Calculated properties

Compound & Space group & System & Method & Remark & Electron work function [eV] \\
\hline
(11-20)-oriented Mg₆Ir₂Ag surface & P-3m1 & 6.8 Å film & HSE06 & - & 3.9 \\
(001)-oriented MgLa₂ surface & Cmcm & 8.6 Å film & r2SCAN & doubtful: the cells may differ in a second way, such as a distortion that only some of them made, so their differences needn't come from the stated change & 3.1 \\
(10-10)-oriented MgRh₃In₂ surface & P-3m1 & 11.6 Å film & PBEsol & - & 4.4 \\
CsCl-type CaPd & Pm-3m & (110) surface, 9.8 Å film & r2SCAN+D3(BJ)-ATM & - & 3.1 \\